α-cristobalite SiO2(101) with 4.9 single silanols per nm², etch step (*O)2SiF2 + HF(g) + NH3(g) → (*O)SiF3 + *OH + NH3(g) (HF breaking the Si-O back bond, with NH3 as the proton's relay; once the site has reacted with 1 HF), 1.63 nm² cell; RPBE//r2SCAN+rVV10 (remark: r2SCAN+rVV10 missed its lab check on barriers; a higher saddle may lie on the way); intrinsic activation energy (relative to the adsorbed reactant) 0.63 eV; ΔETS (relative to the separated reactants) -0.29 eV; reverse barrier from an intermediate 0.27 eV; overall barrier height with desorption, max(Ej − Ei) for state j after state i 0.89 eV
Si(110), with one H on each top Si atom, etch step (*Si)(*SiH)2Si(NH2) + HF(g) → (*Si)(*SiH)SiF(NH2) + *SiH2 (HF breaking the Si-Si chain bond), 1.25 nm² cell; rev-vdW-DF2//r2SCAN+rVV10 (remark: r2SCAN+rVV10 missed its lab check on barriers); energy barrier from the adsorbed reactants to the transition state 1.93 eV; ΔETS vs. isolated reactants 1.41 eV; reverse barrier 1.42 eV
GaN(0001) with 75 % F coverage relative to top-layer Ga, ligand transfer F* + SiCl4 → Cl* + SiFCl3, which hands Cl to a top Ga atom (originally bonded to 3 N and 3 F), surface unit cell of 1.40 nm²; RPBE//r2SCAN+rVV10 (remark: r2SCAN+rVV10 missed its lab check on barriers; a higher saddle may lie on the way; a lower path may exist; other bonds change too; the polar slab has an unscreened field); activation barrier from an intermediate 0.27 eV; ΔETS (relative to the separated reactants) 0.91 eV; reverse barrier from the adsorbed products 0.96 eV; overall barrier height with desorption, max(Ej − Ei) for state j after state i 0.91 eV
(110) facet of MgF₂, ligand transfer F* + AlCl3 → Cl* + AlFCl2, which hands Cl to a top Mg atom (originally bonded to 5 F), surface unit cell of 1.58 nm²; RPBE//r2SCAN+rVV10 (remark: r2SCAN+rVV10 missed its lab check on barriers; no saddle was found; the ligand ends on another atom); intrinsic activation energy (relative to the adsorbed reactant) 1.18 eV
hydroxylated α-Al₂O₃(0001) surface bearing 15.3 bridging OH per nm², reaction O-H* + O-Al(OH)2* → (O)2Al(OH)* + H2O (condensation; following O-H* + AlMe3 → O-AlMe2* + CH4 and then O-AlMe2* + H2O → O-AlMe(OH)* + CH4 and then O-AlMe(OH)* + H2O → O-Al(OH)2* + CH4; the grafted Al is bonded to one O and one OH of the surface), 1.37 nm² surface cell; r2SCAN+rVV10 (remark: not checked against measurements); activation energy Ea 0.74 eV; reverse barrier from the adsorbed products 0.37 eV
SiC (4H polytype, (0001) surface, each top Si singly H-terminated), etch step (*C)3Si• + SF6(g) → (*C)3SiF + SF5(g) (the dangling bond taking F from SF6), 0.98 nm² supercell; rev-vdW-DF2//r2SCAN+rVV10 (remark: r2SCAN+rVV10 missed its lab check on barriers; on the hexagonally stacked one of this polytype's two terraces; semilocal DFT tends to lower or remove radicals' barriers); energy barrier from the adsorbed reactants to the transition state -0.08 eV; ΔETS vs. isolated reactants -0.23 eV; reverse barrier from the adsorbed products 2.42 eV; overall barrier height (greatest energy of any state above any preceding one, desorption steps included) 0.26 eV
clean Al(111), reaction Ti(NMe2)3* → Ti(NMe2)2* + NMe2* (further dissociation; following Ti(NMe2)4 → Ti(NMe2)3* + NMe2*; the grafted Ti is bonded to three Al of the surface), surface cell area 1.10 nm²; rev-vdW-DF2//r2SCAN+rVV10 (remark: not checked against measurements; a structure isn't fully relaxed); forward activation energy 0.70 eV; reverse barrier 0.00 eV
surface-fluorinated monoclinic HfO₂(-111) (F coverage: 18.3 atoms/nm²), ligand transfer F* + SiCl(CH3)3 → Cl* + SiF(CH3)3, which hands Cl to a top Hf atom (originally bonded to 5 F and 3 O), surface unit cell of 1.31 nm²; RPBE//r2SCAN+rVV10 (remark: r2SCAN+rVV10 missed its lab check on barriers; a lower path may exist; a surface atom is also pulled from its site; the starting site has a lower form; the surface is metastable, as it has a lower form); intrinsic activation energy (relative to the adsorbed reactant) 1.76 eV; ΔETS (relative to the separated reactants) 2.12 eV; reverse barrier from the adsorbed products 1.60 eV; overall barrier height with desorption, max(Ej − Ei) for state j after state i 2.12 eV
Ge(100)-(2×1), SH + H on every dimer, non-alternating (all SH on the same side of the dimer row), reaction S-H* + ZnEt2 → S-ZnEt* + C2H6 (first ligand exchange), surface cell area 1.28 nm²; HSE06-D3(BJ)//r2SCAN+rVV10 (remark: r2SCAN+rVV10 missed its lab check on barriers); activation barrier from the adsorbed state 0.59 eV; energy of the transition state above the separated reactants -0.14 eV; reverse barrier from the adsorbed products 2.00 eV; overall kinetic barrier for reaction and desorption (largest cumulative climb between any state and a later one) 0.59 eV
a-Si₃N₄ (4.3 F nm⁻², 4.3 NH nm⁻²), etch step (*N)3SiF + HF(g) + NH3(g) → (*N)2SiF2 + *NH + NH3(g) (HF breaking the Si-N back bond, with NH3 as the proton's relay), Si center, neighbors before reaction F (1.58 Å), N (1.73 Å), N (1.77 Å) and N (1.80 Å), scission of the 1.80 Å bond, 1.16 nm² cell; HSE06-D3(BJ)//r2SCAN+rVV10 (remark: r2SCAN+rVV10 missed its lab check on barriers; a barrierless path may exist; a higher saddle may lie on the way; a lower path may exist; its edge-sharing tetrahedra may be unusually reactive; one patch of a glass that a learned potential made; one site of one small amorphous model; the saddle covers only a later part of the step; the surface is metastable, as it has a lower form); barrier height above the first point on the reaction path 2.79 eV; ΔETS vs. isolated reactants 0.94 eV
bare Cu(111), reaction F* + SiMe3* → SiMe3F (ligand's removal by a reducing agent's fragment; following SiMe3F → SiMe3* + F*; the grafted Si is bonded to three Cu of the surface), 0.88 nm² cell; RPBE//r2SCAN+rVV10 (remark: not checked against measurements); forward activation energy 0.62 eV; reverse barrier from the adsorbed products 2.19 eV
otherwise clean GaAs(110), reaction CH3* + H* → CH4(g) (recombinative desorption) at two top atoms that face each other across a trough (Ga-CH3 and As-H), 1.35 nm² cell; r2SCAN+rVV10 (remark: this method missed its lab check on barriers); forward activation energy 1.11 eV; reverse barrier from the adsorbed products 1.86 eV
otherwise bare InAs(110), reaction H2(g) + CH3* → H* + CH4(g) (exchange with a surface group; the molecule's H atom bonds to the surface group's C atom, and the rest of the molecule stays on the surface) at a surface In atom, next to an H-covered As atom, in-plane cell area 1.57 nm²; HSE06-D3(BJ)//r2SCAN+rVV10 (remark: not checked against measurements); activation barrier from the adsorbed state 1.35 eV; energy of the transition state above the separated reactants 1.23 eV; reverse barrier from the adsorbed products 1.59 eV; overall kinetic barrier for reaction and desorption (largest cumulative climb between any state and a later one) 1.35 eV
amorphous-phase La₂Si₂O₇, reaction Si-O + NH3 → Si-NH2 + H-O of one molecule with one Si-O bond, mean from a sample of 2 typical bonds; r2SCAN on r2SCAN+rVV10 geometries (remark: barely checked against measurements; a learned potential made the glass; probably about 0.2 eV too low, to judge by coupled cluster on molecules; the search is unsure in glasses with a metal; at some sites the attacked bond doesn't fully break; a higher saddle may lie on the way; includes the molecule's move from another atom, where it may react more easily); reaction barrier measured from the molecule's most stable state beside the bond 1.84 eV
hydroxylated monoclinic ZrO₂(-111), with 4.5 bridging OH per nm², reaction O-AlEt2* + H2O → O-AlEt(OH)* + C2H6 (co-reactant's ligand exchange; following O-H* + AlEt3 → O-AlEt2* + C2H6; the grafted Al is bonded to two O of the surface), 1.33 nm² surface cell; rev-vdW-DF2//r2SCAN+rVV10 (remark: r2SCAN+rVV10 missed its lab check on barriers; a higher saddle may lie on the way; a lower path may exist; the barrier may be largely the molecule's release from another site); Ea (from the adsorbed state) 1.61 eV; ΔETS (vs. separated reactants) 0.34 eV
TiN(111), with a full layer of NH in the places of the next N, reaction N-H* + TiBr4 → N-TiBr3* + HBr (first ligand exchange), 0.93 nm² cell; RPBE//r2SCAN+rVV10 (remark: r2SCAN+rVV10 missed its lab check on barriers; a higher saddle may lie on the way; a lower path may exist); activation barrier, largest rise from a minimum to a saddle 1.57 eV; energy of the transition state above the separated reactants 1.32 eV; reverse barrier from an intermediate 0.47 eV
hydroxylated hexagonal La2O3(0001), with 10.0 OH per nm², reaction O-H* + AlMe3 → O-AlMe2* + CH4 (first ligand exchange), 1.20 nm² cell; HSE06-D3(BJ)//r2SCAN+rVV10 (remark: r2SCAN+rVV10 missed its lab check on barriers); activation barrier from the adsorbed state 0.74 eV; energy of the transition state above the separated reactants -1.73 eV
H/Si₀.₅Ge₀.₅(100)-(2×1) at a coverage of one H on each dimer atom, etch step (*Ge)2(*SiH)Ge• + NF3(g) → (*Ge)2(*SiH)GeF + NF2(g) (the dangling bond taking F from NF3), 1.22 nm² supercell; HSE06-D3(BJ)//r2SCAN+rVV10 with a ωB97M-V cluster correction (remark: r2SCAN+rVV10 missed its lab check on barriers; one random arrangement of the alloy; semilocal DFT tends to lower or remove radicals' barriers); energy barrier from the adsorbed reactants to the transition state 0.43 eV; ΔETS vs. isolated reactants 0.29 eV; reverse barrier from the adsorbed products 2.74 eV; overall barrier height (greatest energy of any state above any preceding one, desorption steps included) 0.43 eV
otherwise clean InP(111)A-(2×2), reaction H* + H* → H2(g) (recombinative desorption) at two bonded surface atoms (In-H and P-H), surface cell area 1.80 nm²; rev-vdW-DF2//r2SCAN+rVV10 (remark: r2SCAN+rVV10 missed its lab check on barriers; a higher saddle may lie on the way); forward activation energy 1.48 eV; reverse barrier from the adsorbed products 1.56 eV
clean wurtzite ZnO(10-10) surface, ligand transfer O* + BF3 → O-BF2* + F*, which hands F to a top Zn atom (originally bonded to 3 O), surface unit cell of 1.34 nm²; rev-vdW-DF2//r2SCAN+rVV10 (remark: not checked against measurements; a higher saddle may lie on the way); intrinsic activation energy (relative to the adsorbed reactant) 0.46 eV
otherwise clean AlN(10-10) surface, reaction C2H5* + H* → C2H6(g) (recombinative desorption) at two top atoms that face each other across a trough (Al-C2H5 and N-H), 1.23 nm² surface cell; HSE06-D3(BJ)//r2SCAN+rVV10 (remark: r2SCAN+rVV10 missed its lab check on barriers; the saddle covers only part of the step); ΔE‡ from the start of the reaction path 1.22 eV; overall kinetic barrier (largest E_later − E_earlier over all pairs of states, counting desorption) 1.30 eV
ZnF2(110) with one added ZnF2 unit, ligand transfer F* + Sn(acac)2 → acac* + SnF(acac), which hands acac to the added Zn atom (originally bonded to 5 F), 1.65 nm² cell; rev-vdW-DF2//r2SCAN+rVV10 (remark: r2SCAN+rVV10 missed its lab check on barriers; a higher saddle may lie on the way; a lower path may exist; the saddle covers only a later part of the step); forward activation energy, relative to the initial state (IS) 0.80 eV; ΔETS (relative to the separated reactants) -1.08 eV
zinc-blende ZnS(110) with 1 ML of H₂S (one per surface Zn), one third dissociated to SH + H, reaction S-H* + ZnEt2 → S-ZnEt* + C2H6 (first ligand exchange), surface cell area 1.22 nm²; HSE06-D3(BJ)//r2SCAN+rVV10 (remark: r2SCAN+rVV10 missed its lab check on barriers; the reference surface relaxed to a lower form); activation barrier from the adsorbed state 0.30 eV; energy of the transition state above the separated reactants -0.48 eV; reverse barrier from the adsorbed products 2.14 eV; overall kinetic barrier for reaction and desorption (largest cumulative climb between any state and a later one) 0.30 eV
C(100)-(2×1):F diamond, singly F-terminated dimer atoms, etch step (*C)2(*CF)CF + F(g) → (*C)2CF2 + *CF• (F• breaking the C-C dimer bond), surface unit cell of 1.01 nm²; HSE06-D3(BJ)//r2SCAN+rVV10 with a ωB97M-V cluster correction (remark: r2SCAN+rVV10 missed its lab check on barriers; semilocal DFT tends to lower or remove radicals' barriers); intrinsic activation energy (relative to the adsorbed reactant) 2.87 eV; ΔETS (relative to the separated reactants) 2.86 eV; reverse barrier 1.31 eV
bare GaSb(110), etch step *GaF + HF(g) → *GaF-F + H (on 1 Sb), where F is shared with Ga (HF splitting its H-F bond; once the site has reacted with 1 HF), 1.58 nm² cell; HSE06-D3(BJ)//r2SCAN+rVV10 (remark: not checked against measurements); energy barrier from the adsorbed reactants to the transition state 0.73 eV; ΔETS vs. isolated reactants 0.05 eV; reverse barrier 0.29 eV
NH₂/OH/NH-terminated a-Si₂N₂O (1.7, 3.4 and 3.4 groups/nm², respectively), etch step (*N)(*O)2Si(NH2) + H2O(g) → (*N)(*O)Si(NH2)(OH) + *OH (H2O breaking the Si-O back bond), cleavage of the 1.63 Å bond of the Si initially coordinated by O at 1.63 and 1.64 Å and N at 1.71 and 1.72 Å, cell area 1.18 nm²; rev-vdW-DF2//r2SCAN+rVV10 (remark: r2SCAN+rVV10 missed its lab check on barriers; a higher saddle may lie on the way; its edge-sharing tetrahedra may be unusually reactive; one patch of a glass that a learned potential made; one site of one small amorphous model; the surface is metastable, as it has a lower form); energy barrier from the adsorbed reactants to the transition state 1.50 eV; ΔETS vs. isolated reactants 0.65 eV; reverse barrier 0.37 eV
hydroxylated anatase TiO₂(001) with 4.7×10¹⁴ cm⁻² terminal OH groups, reaction OH* + H2O2 → OOH* + H2O (surface group's replacement), surface cell area 1.28 nm²; RPBE//r2SCAN+rVV10 (remark: not checked against measurements; a higher saddle may lie on the way); activation barrier from the adsorbed state 1.09 eV; energy of the transition state above the separated reactants 0.77 eV; reverse barrier from the adsorbed products 0.38 eV; overall kinetic barrier for reaction and desorption (largest cumulative climb between any state and a later one) 1.09 eV
hydroxylated beta-Ga₂O₃ (010) surface with 5.8 terminal and 5.8 bridging OH groups per square nanometre, reaction O-Sn(iPr)(NMe2)2* + H2O → O-Sn(iPr)(NMe2)(OH)* + HNMe2 (co-reactant's ligand exchange; following O-H* + Sn(iPr)(NMe2)3 → O-Sn(iPr)(NMe2)2* + HNMe2; the grafted Sn is bonded to one O and two OH of the surface), surface cell area 1.37 nm²; ωB97M-V//r2SCAN+rVV10 (remark: r2SCAN+rVV10 missed its lab check on barriers; a barrierless path may exist; a higher saddle may lie on the way; the barrier may be largely the molecule's release from another site; the reference surface relaxed to a lower form); activation barrier from the adsorbed state 1.15 eV; energy of the transition state above the separated reactants 0.15 eV; reverse barrier from the adsorbed products 0.47 eV